DFT results

| Compound | Symmetry | System | Functional | Remark | Mean electron mass [electron masses] |
|---|---|---|---|---|---|
| MgHg2Zn3Te6 | Pmm2 | at 2 GPa | HSE06 | - | 0.10 |
| NaCu7O4 | C2/m | - | vdW-DF-cx | - | 1.46 |
| Al4PAsSb2 | Cm | +3% uniaxial strain along [001] | HSE06 | - | 0.32 |
| Ga4AlP5 | R3m | +0.8% biaxial strain in the (0001) plane | LDA | doubtful | 0.19 |
| Bi2Si3O9 | P6_3/m | - | TPSS | - | 0.84 |
| C6H14S5 | C2 | at 3 GPa | LDA | - | 0.97 |
| C3H8ClNO4 | P2_1/c | at 2 GPa | LDA | - | 1.36 |
| lithium tetraselenophosphate | Pmn2_1 | - | r2SCAN+D3(BJ) | doubtful | 0.70 |
| NaTlIn2Cl4 | P2/m | - | r2SCAN | - | 0.50 |
| Tl2NbO3F | I4mm | - | SCAN+rVV10 | doubtful | 0.48 |
| Sn2H2Cl4 | P2_1/c | - | rMS-RPBEl | doubtful | 1.76 |
| C5H4Br2OS2 | C2/c | - | HSE06+D3(BJ) | - | 2.95 |
| C6ClI2N3O6 | C2 | - | LDA | doubtful | 4.88 |
| Mg2Pb5S5Se2 | Cm | - | r2SCAN | - | 0.27 |
| CsRbLi2Cd2Te4 | C222 | - | LDA | - | 0.15 |
| C6H14N2O10 | P-1 | - | r2SCAN+D4 | - | 4.93 |